{"compound": "Cmcm YGe(001) on P21/c LaTaO4(100)", "method": "r2SCAN+rVV10", "shortest distance across [Å]": 2.25, "interface dipole [eV]": 0.744}
{"compound": "A15 Nb3Au(100) deposited on cubic MgS(100), fit 2", "method": "r2SCAN+rVV10", "shortest distance across [Å]": 2.55, "interface dipole [eV]": 1.42}
{"compound": "Fm-3m Ag(110) on Pnma CaZrO3(001), fit 2", "method": "r2SCAN+rVV10", "shortest distance across [Å]": 2.23, "interface dipole [eV]": 0.520}
{"compound": "Fm-3m Al(100) on C2/c Ta2O5(100), fit 2", "method": "r2SCAN+rVV10", "shortest distance across [Å]": 1.86, "interface dipole [eV]": -0.119}
{"compound": "cubic VH2(111) deposited on hexagonal AlN(10-10)", "method": "r2SCAN+rVV10", "shortest distance across [Å]": 2.02, "interface dipole [eV]": 0.517}
{"compound": "P-3m1 NiTe2(0001) on I-42d ZnCN2(110)", "method": "r2SCAN+rVV10", "shortest distance across [Å]": 2.85, "interface dipole [eV]": -0.850}
{"compound": "tetragonal Ir3Si(001) deposited on cubic Y2Ti2O7(100)", "method": "r2SCAN+rVV10", "shortest distance across [Å]": 1.67, "interface dipole [eV]": 0.638}
{"compound": "hexagonal La(0001) deposited on triclinic Fe3Al2Si3(001)", "method": "r2SCAN+rVV10", "shortest distance across [Å]": 2.64, "interface dipole [eV]": -1.17}